crystal, symmetry, system, functional, remark, result
Pd3Au3Ag3In4Sn2, No. 146, -, DFT (r2SCAN), doubtful: the cell and its end members may not have kept one structure, alloy formation enthalpy from the P3m1 parent compounds PdAuAgSn2 and PdAuAgIn2 -19.03 meV atom⁻¹
L12 TiAl3, Pm-3m, "(111) surface, 9.1 Å film", DFT (r2SCAN), -, electron work function 4.41 eV
ordered Hg0.5Zn0.5S, No. 33, "(100)-oriented surface, slab thickness = 10.2 Å", Stillinger-Weber (force field), -, γ_surf 0.78 J m-2
Cu2HgSnSeS3, No. 8, -, AM05, doubtful: it includes the strain energy of another functional's geometry, alloy formation enthalpy from the I-42m parent compounds Cu2HgSnSe4 and Cu2HgSnS4 2.583 meV atom⁻¹
Ru2Co, No. 187, "(11-20)-oriented surface, slab thickness = 6.6 Å", DFT-PBEsol, -, mean density of states in a window of roughly ±0.2 eV centred on E_F 1.470 states/eV per atom; spin polarization ratio near the Fermi energy -14.10 %; maximum spin magnetic moment on a single atom 1.651 Bohr magnetons
Ca2Ir4Ga3Al, No. 115, "neutral V_Ga defect (4-fold site), periodic cell with 30 atoms", hybrid DFT (HSE06), -, mean density of states in a window of roughly ±0.4 eV centred on E_F 0.341 states/eV per atom
Pb3SSe2, P21/m, "neutral Se vacancy (site 2 of 2), 24-atom cell, from the pure elements", DFT-PBEsol, -, energy of formation 2.21 eV
ZrPdAs, P31m, -, HSE03, "doubtful: the average over energy may be far from the value at the Fermi level itself, and can even change the other way", mean density of states in a window of roughly ±0.4 eV centred on E_F 0.531 states/eV per atom
Sc4Ru3Fe, I4/mmm, "(100) surface, 4.5 Å film", DFT-PBEsol, doubtful, mean density of states in a window of roughly ±0.2 eV centred on E_F 0.868 states/eV per atom; spin polarization ratio near the Fermi energy -30.55 %
Zr2MoB6, No. 191, "neutral V_B defect, pure-element reservoirs, 27-atom supercell", SCAN+rVV10, doubtful: it includes the strain energy of another functional's geometry, energy of formation 1.83 eV
Cu2CdSnTe4, I-42m, "W substituting for Cd, 1 in 4", DFT (r2SCAN), "doubtful: the moment doesn't fit the electron count, so bands are partly filled on this k-mesh", net μ_spin per cell 1.179 Bohr magnetons; maximum spin magnetic moment on a single atom 0.821 Bohr magnetons
Sn2Pb3HgSe6, No. 12, -, hybrid DFT (HSE06), doubtful: it includes the strain energy of another functional's geometry, ΔE_f -0.44 eV per atom